Simulation summary

Hf4NbN4 [I4/m]; vdW-DF3-opt1; DOS within ~0.4 eV of EF: 0.340 states/eV per atom